Sc3AlN4 [R-3m]; HSE06; calculated band gap: 1.25 eV
Ga4As3Sb [Pmm2]; PBEsol; calculated band gap: 0.00 eV; vs observed: GaAs0.75Sb0.25 (alloy, F-43m): band gap = 1.08 eV (film, 300 K, photoemission)